First-principles data

monoclinic (P21/c) ZrO$_2$ with Ta on 3.12% of cation sites and N on 1.56% of anion sites, stress-free, one quasi-random Zr31TaO63N cell
functional: r2SCAN+rVV10
remark: not checked against measurements
mean electronic dielectric constant: 4.97

cleavage of the P–O bond in PH(O)(OCH$_2$CH$_3$)-OCH$_2$CH$_3$ by aqueous OH⁻, 3 further explicit waters, etchant at 1 mol/L, associative path
functional: r2SCAN-D4/SMD//B3LYP-D4
remark: this method missed its lab check
complexation free energy at 25 °C (reactant complex minus separated reactants): 26.9 kJ mol⁻¹
Gibbs free energy change at 25 °C from the separated reactants to transition state 1 (P-O bond-forming step): 64.5 kJ mol⁻¹
free energy ΔG of the reaction intermediate referenced to infinitely separated reactants (adduct, 25 °C): 39.9 kJ mol⁻¹
G(TS2) − ΣG(isolated reactants) for P–O bond breaking with 2 H transfers at 25 °C: 45.8 kJ mol⁻¹
Gibbs free energy of the product complex relative to the separated reactants at 25 °C: -68.9 kJ mol⁻¹